{"compound": "hydroxylated wz-ZnO(0001) (5.6 μ-OH nm⁻²)", "system": "surface O atom (bonded to H and Zn, and to Si of the adsorbate; donating an H bond to O; 0.7 Å above the adsorbate-free surface's top heavy atom) beside intact adsorbed SiH2Cl2, adsorbate coverage of 0.92 per nm²", "method": "r2SCAN+rVV10", "remark": "the slab has an unscreened polarization field; at best metastable, as a reacted form is lower; a bond of the surface opens", "O–H bond length [angstrom]": 1.01, "O–Zn bond length [angstrom]": 2.01, "substrate–adsorbate bond distance d(O–Si) [angstrom]": 1.72, "r(H···O) as hydrogen-bond donor [angstrom]": 1.57}
{"compound": "amorphous In-Ga mixed oxide with a molar In-to-Ga ratio of 1:1", "system": "O atom (bonded to 2 In and 1 Ga; 2.87 Å from the defect) at an O vacancy holding two H (charge +2; as one H on metal and a hydroxyl; the missing O was bonded to 3 Ga; nearest metals Ga at 1.9 Å, Ga at 2.0 Å, Ga at 2.4 Å, In at 3.3 Å and Ga at 3.3 Å)", "method": "LAK on r2SCAN geometries", "remark": "such values missed their lab check; a learned potential made the glass", "¹⁷O quadrupole coupling constant (C_Q) [MHz]": 5.81}
{"compound": "the product complex of the gas-phase ligand exchange GaF3 + SnCl4 → GaClF2 + SnCl3F", "system": "singlet", "method": "PBE0-D3(BJ)//ωB97X-D3(BJ)", "remark": "not checked against measurements", "ΔH(298 K) relative to separated reactants [kJ mol⁻¹]": -100.6}
{"compound": "In2O3 with an amorphous structure", "system": "O atom (bonded to 4 In; 2.30 Å from the defect) at an O vacancy holding one H (charge +1; as H on metal; the missing O was bonded to 4 In; nearest metals In at 1.9 Å, In at 2.2 Å, In at 2.2 Å, In at 2.7 Å and In at 3.4 Å)", "method": "HSE06 on r2SCAN geometries", "remark": "such values missed their lab check; a learned potential made the glass", "¹⁷O quadrupole coupling constant (C_Q) [MHz]": 2.21}
{"compound": "cubic SrTiO3 (Pm-3m) with Nb on 3.7% of the Ti sites (6.2×10²⁰ cm⁻³)", "system": "periodic array of neutral dopants, at the undoped r2SCAN lattice, no spin-orbit coupling", "method": "r²SCAN", "remark": "not checked against measurements; forms that distort the whole host were lower", "Ev(doped) − Ev(undoped) for the lowest sublevel of the split edge [eV]": -0.142, "VBM spectral weight (lowest split component) [%]": 9, "change in energy with doping of the next-to-lowest level arising from valence band edge splitting [eV]": -0.034, "spectral weight of the second-lowest VBM-derived level [%]": 91}
{"compound": "surface-fluorinated bixbyite Y2O3(111) (3.1 F_br/nm²)", "system": "surface Y atom (bonded to 5 O, and to O of the adsorbate; 1.4 Å below the adsorbate-free surface's top heavy atom) beside reacted acetylacetone (enol) (split into C5H7O2 (on Y) and H (on O)), adsorbate coverage of 0.52 per nm²", "method": "PBEsol ΔSCF on r2SCAN+rVV10 geometries", "remark": "its lab check passed, but had no case like this; other products may be lower; less sure for a transition metal in a compound", "binding energy offset of the yttrium 3d5/2 photoemission peak from the substrate's own peak [eV]": 0.42}
{"compound": "Os monomer at a B step, the kind with triangular microfacets, on Os(0001)", "method": "RPBE", "remark": "the same calculation in r2SCAN+rVV10 missed its lab check on metal adatoms", "step-foot adsorption energy, E_ads = E(slab+atom) − E(slab) − E(atom) [eV]": -6.429}
{"compound": "Mg1 O1", "space_group": "Fm-3m, cubic", "system": "Ti_Mg-Al_Mg complex, q = +1, S = 1, near-C2v point group", "method": "PBEsol on HSE06 geometries", "integrated spin density summed over all Al sites [electrons]": 0.01, "integrated spin density summed over all Mg sites [electrons]": 0.12, "integrated spin density summed over all O sites [electrons]": 0.31, "integrated spin density summed over all Ti sites [electrons]": 1.56}
{"compound": "Mo(N(CH3)2)4(ads) → Mo(CH3NCH2)(N(CH3)2)3(ads) + H(ads) on the Mo(110) surface precovered with 9.1 CO per nm²", "system": "surface cell area 1.75 nm²", "method": "harmonic transition-state theory on optB88-vdW//rev-vdW-DF2", "remark": "the same calculation in rev-vdW-DF2 missed its lab check on clean surfaces' barriers; may be too fast, as any rise to the separated fragments isn't counted", "log10 of the forward rate coefficient in s⁻¹ at 200 °C": 10.2, "log10 of the forward rate coefficient in s⁻¹ at 300 °C": 10.7, "log10 of the forward rate coefficient in s⁻¹ at 400 °C": 11.1}
{"compound": "bond scission in adsorbed SiCl2CH3 yielding SiClCH3* + Cl* on the Ni/Si termination of NiSi(010) (Miller indices for b < a < c)", "method": "rev-vdW-DF2", "remark": "not checked against measurements", "reaction energy with each species adsorbed separately [eV]": -0.59}
{"compound": "alpha-Al2O3", "space_group": "R-3c, rhombohedral", "system": "Ir_Al defect, charge -1, spin 1/2, about C1 symmetry, nucleus: O with 4 Al at 1.80 to 2.02 Å, 4.3 Å from the atom with the most spin", "method": "HSE06", "remark": "the sign means little, as η is near 1", "CQ(¹⁷O) [MHz]": -2.21, "η": 0.96}
{"compound": "gaseous WS3", "system": "name: tungsten trisulfide", "method": "binary-encounter-Bethe (BEB) theory on G0W0 levels//ωB97X-D3(BJ)", "remark": "not checked against measurements", "70 eV total electron ionisation (EI) cross-section [Å²]": 17.4, "100 eV total electron ionisation (EI) cross-section [Å²]": 16.2, "200 eV total electron ionisation (EI) cross-section [Å²]": 12.1, "500 eV total electron ionisation (EI) cross-section [Å²]": 6.77, "1000 eV total electron ionisation (EI) cross-section [Å²]": 4.03}
{"compound": "Ni3Si", "space_group": "Pm-3m", "system": "Ru migration by the interstitial mechanism", "method": "r²SCAN", "QTAIM (Bader) net atomic charge of Ru at the saddle point [e]": -0.94, "transition-state ruthenium magnetic moment [μB]": 0, "relaxation volume at the saddle point [Å3]": 26.2, "d_min(Ru-Ni) at the TS [angstrom]": 2.18, "d_min(Ru-Si) at the TS [angstrom]": 2.23}
{"compound": "hexagonal La2O3", "space_group": "P-3m1, trigonal", "system": "Sc_La defect, charge -1, spin 1/2, about Cs symmetry, nucleus: Sc with 4 O at 2.00 to 2.02 Å, part of the defect, 3.52 Å from the atom with the most spin", "method": "HSE06", "remark": "the cell is far too small for this state", "N↑ − N↓ in the atom's Voronoi cell [electrons]": 0.011, "l = 0 projected spin population in the atom's PAW sphere [electrons]": 0.001, "d-projected spin magnetization within the atom's PAW sphere [electrons]": 0.011}
{"compound": "ferroelectric orthorhombic HfO2", "system": "Sr_Hf-N_O complex, q = -1, 3-coordinate O site, point group C1", "method": "r²SCAN", "N–O bond length at the defect [angstrom]": 1.552, "net integrated spin magnetization [μB]": 0}
{"compound": "8-formula-unit SrZrO3 perovskite supercell with 6 Hf substituted for Zr", "system": "one SQS realization, zero-stress geometry, s.g. P21/m", "method": "r2SCAN+rVV10", "remark": "not checked against measurements", "fractional contribution of oxygen to the valence band edge": 0.94, "Hf contribution to the conduction band minimum": 0.44, "Zr contribution to the conduction band minimum": 0.40, "Sr contribution to the conduction band minimum": 0.09, "O contribution to the conduction band minimum": 0.07}
{"compound": "Si–N bond cleavage by aqueous H2PO4⁻ in the silicon nitride cluster model Si(NH2)(OH)2-NH2", "system": "1 M etchant, 3 more waters treated explicitly, associative channel", "method": "LC-ωPBE-D3(BJ)/SMD//B3LYP-D4", "remark": "this method missed its lab check", "product-complex free energy at 25 °C, referenced to the free reactants [kJ mol⁻¹]": -75.7}
{"compound": "dissociative ionization of gas-phase MnCl(CO)3 by electron impact to give Mn(CO)3⁺ + Cl + 2e⁻", "method": "CCSD(T)//ωB97X-D3(BJ)", "remark": "not checked against measurements; some of this molecule's thresholds have a large triples correction", "thermochemical reaction threshold ΔE(0 K) [eV]": 11.12}
{"compound": "(Li, B)-codoped w-ZnO with Li on 8.33% and B on 8.33% of cation sites", "system": "stress-free, single Zn40Li4B4O48 special quasirandom structure, collective polarization reversal through the hexagonal-BN-like intermediate", "method": "r2SCAN+rVV10", "volume per cation at the transition state [Å3]": 21.75, "c/a ratio at the transition state": 1.340, "calculated Eg (at the transition state) [eV]": 1.3}
{"compound": "3C-SiC", "space_group": "F-43m", "system": "interstitial C, 3C polytype, charge 0, D2d symmetry, atom: the defect's C, with 1 C and 2 Si as neighbours", "method": "r²SCAN", "remark": "the ground state's spin is unsure", "on-site force constant along the stiffest axis (all other atoms fixed) [eV/Å²]": 50.3, "self-force constant along the middle principal axis with the rest of the lattice frozen [eV/Å²]": 37.9, "smallest eigenvalue of the on-site force-constant matrix with all other atoms held fixed [eV/Å²]": 4.74}
{"compound": "(101) surface of α-cristobalite SiO2 with 4.9 Q³ silanols/nm²", "system": "band of the rock of CH2 bonded to C and Zn (mixed with the rock of CH3 bonded to C; one mode per cell) at the reacting site after the step Hf-O-H* + ZnEt2 → Hf-O-ZnEt* + C2H6 (earlier: HfCl4 binds at O-H and loses Cl as HCl, then H2O replaces the grafted group's Cl with OH, releasing HCl (three times)), cell area 1.6 nm²", "method": "PBEsol", "remark": "not checked against measurements; another conformer than in r2SCAN+rVV10; the product may have lower forms; rough, from few k-points", "IR band intensity per simulation cell (sum over both field directions parallel to the surface) [km/mol]": 27}
{"compound": "bare β-Ga2O3(010)", "system": "ordered monolayer of the thiol C18H38S (R-SH → RS* + H*, R = octadecyl, H* on a surface anion), 2.91 molecules per nm², 2 per cell", "method": "optB88-vdW on rev-vdW-DF2 geometries", "remark": "this kind of calculation missed its lab check; such changes were mostly too negative", "coating-induced work function change Δφ from the vacuum level shift under flat-band conditions [eV]": -1.08}
{"compound": "diamond(111) surface whose top C atoms each carry one H", "system": "ordered monolayer of the alkyne C14H26 (C-H* + R-C≡CH → C-CH=CHR*, R = dodecyl), coverage 4.56 molecules nm⁻², 1 per surface cell", "method": "rev-vdW-DF2", "remark": "this kind of calculation missed its lab check; such changes were mostly too negative", "coating-induced work function change Δφ from the vacuum level shift under flat-band conditions [eV]": -0.44}
{"compound": "ordered Ga0.5Al0.5Sb", "space_group": "P-4m2, tetragonal", "system": "Hf_Al defect, alloy with an ordered atomic arrangement", "method": "r2SCAN+rVV10", "N_unpaired (q = +1)": 0.0, "N_unpaired (q = 0)": 1, "on-site magnetic moment of Hf in the 0 charge state, integrated over the PAW sphere [μB]": 0.44}
{"compound": "zircon-type HfSiO4", "system": "Si_Hf-B_Si complex, charge -2, spin 1/2, about Cs symmetry, nucleus: B with 4 O at 1.46 to 1.54 Å, part of the defect, 2.41 Å from the atom with the most spin", "method": "HSE06", "¹¹B quadrupolar coupling constant CQ [MHz]": 0.73, "η": 0.59, "N↑ − N↓ in the atom's Voronoi cell [electrons]": 0.001, "p-orbital spin population in the atom's PAW sphere [electrons]": -0.001}
{"compound": "otherwise H-passivated Ge(001)-2×1 surface", "system": "reaction GeH2* → Ge* + H2(g) (elimination from an adsorbed fragment; the group's H leaves with one of its own H atoms) bridging the two atoms of one dimer (Ge and Ge), 2.56 nm² surface cell", "method": "HSE06-D3(BJ)//r2SCAN+rVV10 with a ωB97M-V cluster correction", "remark": "not checked against measurements; the surface rearranged as it relaxed", "Ea [eV]": 1.22, "barrier for the back reaction of the adsorbed products [eV]": 0.54}
{"compound": "H-covered Nb(110) at a coverage of 6.5 H atoms/nm², starting from the clean surface", "system": "0.92 nm² surface cell", "method": "rev-vdW-DF2//r2SCAN+rVV10", "remark": "r2SCAN+rVV10 missed its lab check on level shifts", "surface work function [eV]": 4.63, "work function shift with respect to the unmodified surface [eV]": -0.09}
{"compound": "product complex of the gas-phase protolysis Ru(dmpd)2 + HI → Ru(dmpd)I + Hdmpd", "system": "singlet; Hdmpd: 2,4-dimethyl-1,3-pentadiene, dmpd: 2,4-dimethylpentadienyl", "method": "r2SCAN-D4//ωB97X-D3(BJ)", "remark": "not checked against measurements", "ΔH(298 K) relative to separated reactants [kJ mol⁻¹]": -95.6}
{"compound": "conversion of surface-bound HCOOH to surface-bound COOH and one H adatom on Rh(211) with acac preadsorbed at an areal density of 1.7 nm⁻²", "system": "1.78 nm² cell, acac: acetylacetonate", "method": "harmonic transition-state theory on rev-vdW-DF2", "remark": "this method missed its lab check on clean surfaces' barriers; any barrier to entering the layer is left out; no saddle, as the path falls straight to the products", "log10 of the reactive sticking coefficient at 300 °C, neglecting site blocking by the layer": 0.0}
{"compound": "gas-phase protonolysis of (MeCp)Rh(chd) by CH3SH, giving Rh(CH3S)(chd) and MeCpH", "system": "MeCpH: 1-methylcyclopentadiene, chd: 1,3-cyclohexadiene", "method": "transition-state theory with Eckart tunneling on r2SCAN-D4//ωB97X-D3(BJ)", "remark": "the same calculation in ωB97M-V missed its lab check on rates; part of the path wasn't followed, so the barrier may be higher", "log10 k at 100 °C (high-pressure limit, k in cm³ molecule⁻¹ s⁻¹)": -24.5, "log10 k at 200 °C (high-pressure limit, k in cm³ molecule⁻¹ s⁻¹)": -21.4, "log10 k at 300 °C (high-pressure limit, k in cm³ molecule⁻¹ s⁻¹)": -20.1, "log10 k at 400 °C (high-pressure limit, k in cm³ molecule⁻¹ s⁻¹)": -19.3}
{"compound": "wurtzite AlN", "system": "Hf_Al-Ga_Al complex, minimum-energy configuration at every charge state", "method": "HSE06", "remark": "a charge isn't stable at this strain; not checked against measurements", "formation energy at +2% (001) biaxial strain relative to the unstrained crystal, q = 0 [meV]": -486}
{"compound": "amorphous Ga-Zn mixed oxide with a molar Ga-to-Zn ratio of 1:5", "system": "H on metal at an O vacancy holding one H (charge +1)", "method": "LAK on r2SCAN geometries", "remark": "such values missed their lab check, which had only other elements; a learned potential made the glass; some sites include a lasting rearrangement of the glass", "avg. absolute ²H QCC (C_Q, 22 sites) [MHz]": 0.063, "smallest absolute ²H quadrupole coupling constant C_Q among 22 sites [MHz]": 0.037, "max. absolute ²H QCC (C_Q, 22 sites) [MHz]": 0.096, "²H NQCC (C_Q) magnitude scatter (1σ, N = 22 sites) [MHz]": 0.016, "mean magnitude of the nuclear quadrupole coupling constant C_Q of ²H over the 8 sites bonded to 1 Ga and 1 Zn [MHz]": 0.076, "mean ²H abs(C_Q), 8 sites bonded to 2 Zn [MHz]": 0.061}